Simulation summary

cubic AlRu (Pm-3m, cubic), pair of carbon interstitials, CsCl type structure, 108-site supercell, 1.51 Å apart, sharing 3 host neighbours, each C beside 2 Al and 4 Ru / r2SCAN meta-GGA / relaxation volume difference ΔΩ_rel (pair minus sum of isolated defects) -2.4 Å³ / maximum host-atom displacement 0.77 Å / Bader charge on C -1.17 e / minimum C-Al distance 1.91 Å